compound & space group & method & result \\
\hline
UK2GeTe4 & P2/m, No. 10 & HSE06 hybrid DFT & theoretical minimum direct energy gap 1.55 eV \\
GeRuS & Pmn21 & HSE06 hybrid DFT & theoretical minimum direct energy gap 1.71 eV; theoretical E_gap with SO coupling 1.35 eV \\
WF5 (tungsten pentafluoride) & C2/c, No. 15 & HSE06 hybrid DFT & theoretical minimum direct energy gap 1.76 eV \\
Pt(SeO3)2 & Pa-3 & HSE06 hybrid DFT & theoretical minimum direct energy gap 2.73 eV; theoretical E_gap with SO coupling 2.81 eV; theoretical lowest direct energy gap with spin–orbit effects 2.81 eV \\